Calculated properties

r²SCAN gives NaBiSI2 (Cmcm) a magnetic moment of 0.00 μ_B/atom. r²SCAN predicts that CoFeF6 (P21/c) has a magnetic moment of 0.00 μ_B/atom. r²SCAN+rVV10 predicts that Ca5Pd3Sb2 (R-3m) has a magnetic moment of 0.00 μ_B/atom. r²SCAN+rVV10 predicts that the magnesium gallium sulfide MgGa2S4 (P-3m1, No. 164) has a magnetic moment of 0.00 μ_B/atom. r²SCAN+U predicts that Mn2TaMoO6 (R3) has a magnetic moment of 0.00 μ_B/atom. r²SCAN+U+rVV10 gives the potassium manganese ruthenium bromide KMnRuBr6 (P312, No. 149) (remark: the magnetic order is undecided) a magnetic moment of 0.44 μ_B/atom. r²SCAN gives Y3O3BrCl2 (Pmmn) a magnetic moment of 0.00 μ_B/atom. r²SCAN gives the titanium phosphide TiP (P63/mmc, No. 194) a magnetic moment of 0.00 μ_B/atom. r²SCAN gives the nickel iron selenide Ni2FeSe4 (C2/m, No. 12) a magnetic moment of 0.25 μ_B/atom. r²SCAN+U gives NaFeTc2O6 (R3) a magnetic moment of 0.50 μ_B/atom. r²SCAN+rVV10 predicts that the cesium mercury iodide Cs2HgI4 (P21/m, No. 11) has a magnetic moment of 0.00 μ_B/atom. r²SCAN gives the europium nickel silicide EuNiSi (I41md, No. 109) a magnetic moment of 0.00 μ_B/atom. r²SCAN predicts that BeB2O4 (Pc) has a magnetic moment of 0.00 μ_B/atom. GGA-PBE gives the cesium platinum telluride Cs6PtTe2 (Immm, No. 71) a magnetic moment of 0.00 μ_B/atom. GGA-PBE predicts that ZrBr (R3m) has a magnetic moment of 0.12 μ_B/atom. r²SCAN predicts that intermetallic MgNi2Sn2 (P-3m1, No. 164) has a magnetic moment of 0.00 μ_B/atom. HSE predicts that cubic perovskite GeO3Pb has a magnetic moment of 0.00 μ_B/atom. r²SCAN predicts that KNdS4Si (P21, No. 4) (remark: 4f moments left out) has a magnetic moment of 0.00 μ_B/atom. r²SCAN predicts that intermetallic LiCo3Rh4 (P-6m2, No. 187) has a magnetic moment of 1.11 μ_B/atom. r²SCAN predicts that the lithium thallium strontium oxide LiTlSr2O4 (P2/m, No. 10) has a magnetic moment of 0.00 μ_B/atom. r²SCAN+rVV10 gives BrClPd (P21, No. 4) a magnetic moment of 0.00 μ_B/atom. r²SCAN gives LaIr2Al2 (I4/mmm) a magnetic moment of 0.00 μ_B/atom. r²SCAN predicts that GdCuS2 (P21/c) has a magnetic moment of 0.00 μ_B/atom. r²SCAN gives K2P2Si (Ibam, No. 72) a magnetic moment of 0.00 μ_B/atom. r²SCAN predicts that the thallium yttrium copper oxide TlY2CuO4 (R-3m, No. 166) has a magnetic moment of 0.00 μ_B/atom. r²SCAN gives CaPb (Cmcm) a magnetic moment of 0.00 μ_B/atom. r²SCAN gives K3NiO2 (I4/mmm) a magnetic moment of 0.00 μ_B/atom. r²SCAN gives C2N6Sr3 (P-1, No. 2) a magnetic moment of 0.00 μ_B/atom. r²SCAN predicts that the europium osmium boride EuOsB4 (Cmmm, No. 65) has a magnetic moment of 1.05 μ_B/atom. HSE predicts that LiBaF3 (Pm-3m) has a magnetic moment of 0.00 μ_B/atom. r²SCAN gives half-Heusler HfPbPt a magnetic moment of 0.00 μ_B/atom. r²SCAN gives Ba2NaNbO6 (Imm2, No. 44) a magnetic moment of 0.00 μ_B/atom.